First-principles data

Crystal; Symmetry; Functional; Result; lab value
PdBaAs; P6₃/mmc, hexagonal; r²SCAN+rVV10; "reflectance at 450 nm 41 %; reflectance at 550 nm 46 %; reflectance at 633 nm 41 %; reflectance at 650 nm 40 %"; -
RbAlTiO4; Pna21; r²SCAN shifted to the HSE06 gap; "refractive index na at 589 nm 1.71; refractive index along the b axis at 589 nm 1.70; RI at 589 nm (along c) 1.71"; -
ordered CdTe₀.₂₅Se₀.₇₅; Pmm2, orthorhombic; HSE; "calculated lowest direct bandgap 1.28 eV; bandgap calculated with spin–orbit coupling (SOC) 1.14 eV; calculated minimum direct band gap with spin-orbit coupling 1.14 eV"; -
Th3Pt4Al4; Immm; r²SCAN; "interband ε2 at 0.5 eV 90; interband ε2 at 0.75 eV 48; interband ε2 at 1 eV 29; interband ε2 at 1.25 eV 22; interband ε2 at 1.5 eV 21; interband ε2 at 2 eV 18"; -
ThMn₂Na₃Se₆; C2/m, monoclinic; HSE; calculated bandgap Eg for a single spin orientation 2.87 eV; -
CuBiF₆; R3̄, rhombohedral; r²SCAN shifted to the HSE06 gap; "n(0) 2.01; optical permittivity ε_opt 4.05; real part of the complex refractive index at 589 nm 2.52; Δn(λ → ∞) 0.098; double refraction for 589 nm light 0.262; energy at which direct absorption first reaches 1 per micrometre 2.21 eV"; -
Sc3Ag2; P4/mmm; r²SCAN; "⟨V_Bader⟩(Sc) 15.5 Å³; ⟨V_Bader⟩(Ag) 28.4 Å³"; -
Al₅PdRhBa; Imm2, orthorhombic; r²SCAN; V/N 19.8 Å³ per atom; -
CrTa2O5N; Cmmm; r²SCAN+U; "b-axis hole effective mass 3.8 m_e; a-axis hole mass mh,a 4.3 m_e; c-axis hole effective mass 43 m_e"; -
AgZr₂Sc₃; P4/mmm, tetragonal; r²SCAN; net magnetization 0.00 μB/atom; -
Mg₂Sr₅Sb₅F; Cmcm, orthorhombic; HSE; "calculated lowest direct bandgap 0.15 eV; bandgap calculated with spin–orbit coupling (SOC) 0.06 eV; calculated minimum direct band gap with spin-orbit coupling 0.06 eV"; -
C₄H₁₄Cl₂N₂O; C2/c, monoclinic; r²SCAN+rVV10; "shortest H–O bond length 0.97 angstrom; shortest H–N bond length 1.03 angstrom; shortest C–H bond length 1.09 angstrom; shortest H–Cl bond length 2.09 angstrom"; -
orthorhombic bixbyite Mn₂O₃; -; r²SCAN+U; formation energy -2.02 eV atom⁻¹; formation enthalpy -958 kJ/mol (orthorhombic)
C₁₃H₈Cl₂O; C2/c, monoclinic; r²SCAN+rVV10; "shear modulus 6.5 GPa; Young's modulus 16.7 GPa; Poisson coefficient 0.29; ρ 1.60 g/cm³; bulk modulus B 12.2 GPa; elastic anisotropy index Aᵁ 1.5"; -
CuCe₂LiO₂Se₂; P4̄m2, tetragonal; r²SCAN; "effective mass of electrons in the (001) plane 1.5 m_e; me* along c 29 m_e"; -
GaTi₆Ge; P6̄m2, hexagonal; r²SCAN; "interband ε2 at 0.5 eV 85; interband ε2 at 0.75 eV 61; interband ε2 at 1 eV 46; interband ε2 at 1.25 eV 34; interband ε2 at 1.5 eV 23; interband ε2 at 2 eV 24"; -